{"formula": "Ba3Sr3Mg2", "sg": "No. 71", "case": "(100)-oriented surface, t_film = 8.9 Å", "xc": "PBEsol", "WF [eV]": 2.55}
{"formula": "MoRh2Al", "sg": "No. 123", "case": "(110)-oriented surface, t_film = 9.9 Å", "xc": "r²SCAN+D3(BJ)+SOC", "WF [eV]": 4.63}
{"formula": "Ni2AuInSb", "sg": "P3m1", "case": "(11-20) surface, 4.2 Å film", "xc": "LDA", "WF [eV]": 4.70}
{"formula": "Ba8Au2P", "sg": "C2/m", "case": "(100) surface, 6.6 Å film", "xc": "HSE06", "WF [eV]": 2.48}
{"formula": "In2TeSe", "sg": "No. 166", "case": "(11-20)-oriented surface, t_film = 8.5 Å", "xc": "GAM", "WF [eV]": 4.25}
{"formula": "Sb4SSeTe4", "case": "neutral antimony vacancy (V_Sb) (site 4 of 4) in a sheet, cell size N_atoms = 20", "xc": "revTPSS", "remark": "doubtful", "WF [eV]": 5.20}
{"formula": "IrBiP", "sg": "No. 14", "case": "(001)-oriented surface, t_film = 8.8 Å", "xc": "HSE06", "WF [eV]": 4.63}
{"formula": "SrMg2Ag", "sg": "Cmcm", "case": "(001) surface, 8.4 Å film", "xc": "PBEsol", "WF [eV]": 3.33}
{"formula": "Hf2PdCu2", "sg": "P4/mbm", "case": "(101) surface, 12.3 Å film", "xc": "PBEsol", "WF [eV]": 3.81}
{"formula": "Pt8Ag", "sg": "No. 139", "case": "(100)-oriented surface, t_film = 20.2 Å", "xc": "PBEsol", "WF [eV]": 5.60}
{"formula": "YSc4", "sg": "No. 139", "case": "(110)-oriented surface, t_film = 4.7 Å", "xc": "rev-vdW-DF2", "WF [eV]": 2.89}
{"formula": "Ni7Cu3", "sg": "No. 12", "case": "(110)-oriented surface, t_film = 10.1 Å", "xc": "HSE06", "remark": "doubtful", "WF [eV]": 4.18}
{"formula": "Mg5Pd4In4", "sg": "No. 87", "case": "(101)-oriented surface, t_film = 9.9 Å", "xc": "vdW-DF2", "WF [eV]": 3.56}
{"formula": "Fe2Co3", "case": "(0001) film, about 8 Å thick ({111} on the underlying cubic axes), with Ni for the outermost Co", "xc": "r2SCAN", "WF [eV]": 4.39}
{"formula": "MgRh3In2", "sg": "No. 123", "case": "(110)-oriented surface, t_film = 6.7 Å", "xc": "TM", "WF [eV]": 4.52}
{"formula": "CaCu4Zn4", "case": "slab cut parallel to the (101) plane, film thickness ~11 Å, plane indexed on the ordered lattice", "xc": "PBEsol", "WF [eV]": 4.24}
{"formula": "Nb2Co7", "case": "(001) film, about 12 Å thick", "xc": "HSE06", "remark": "doubtful", "WF [eV]": 4.57}
{"formula": "Mg2In7", "sg": "P-31m", "case": "(10-10) surface, 10.3 Å film", "xc": "HSE06", "WF [eV]": 3.64}
{"formula": "Ag4Al3", "case": "slab cut parallel to the (100) plane, thickness ≈ 11 Å, indexed as {211} in the underlying cubic cell", "xc": "N12", "WF [eV]": 4.22}
{"formula": "FeIrPt6", "sg": "No. 139", "case": "(100)-oriented surface, t_film = 7.7 Å", "xc": "r2SCAN", "WF [eV]": 5.38}
{"formula": "SrRh2Zn", "case": "slab cut parallel to the (11-20) plane, thickness t ≈ 11 Å (ordered-cell indices), Co substitution at the outermost Rh sites", "xc": "HSE06", "WF [eV]": 3.37}
{"formula": "Ni3GeSe4", "sg": "No. 121", "case": "(100)-oriented surface, t_film = 13.4 Å", "xc": "SG4", "WF [eV]": 4.63}
{"formula": "ZrNiGe", "sg": "No. 62", "case": "(010)-oriented surface, t_film = 3.9 Å", "xc": "r²SCAN+rVV10", "WF [eV]": 4.38}
{"formula": "WMoGe4", "sg": "No. 123", "case": "(110)-oriented surface, t_film = 4.7 Å", "xc": "PBEsol", "WF [eV]": 4.64}